DFT results

With HSE, we obtain for rhombohedral BiFeO3 a calculated lowest direct bandgap of 3.48 eV.